DFT results

| Compound | System | Functional | Remark | Defect concentration for a 10% reduction in lattice thermal conductivity at 300 K [per cm³] | Defect concentration for a 50% reduction in lattice thermal conductivity at 300 K [per cm³] |
|---|---|---|---|---|---|
| Al1 N1 | interstitial Co (Coᵢ), q = +1, S = 2/2, without phonon–carrier scattering, orientational average | HSE06 (partly with r2SCAN force constants) + T-matrix and Boltzmann transport | the same calculation in r2SCAN missed its lab check on dopants that give free carriers; the defect's scattering is probably a little low; leaves out scattering by the defect's spin or reorientation | 5.6e+18 | 8e+19 |